- ordered In₀.₆Ga₀.₄P₀.₈Sb₀.₂ (R3m, no. 160): PET-OMAD-S (machine-learned potential) lowest optical phonon at the zone centre (negative if imaginary) 27.76 cm⁻¹